Calculated properties

formula & space group & theory & result \\
\hline
V-Rh-Ir compound VRh2Ir & No. 38 & r²SCAN & optical absorption per unit volume of a small spherical particle in water between 400 and 700 nm 5.4 μm²/μm³; optical absorption per unit volume of a small spherical particle in water between 700 and 1350 nm 2.1 μm²/μm³ \\
francium uranium sulfide Fr4US5 & No. 79 & r2SCAN shifted to the HSE06 gap + spin-orbit coupling & real part of the refractive index at 589 nm with the electric field perpendicular to c 2.44; index of refraction along c at a wavelength of 589 nm 2.22 \\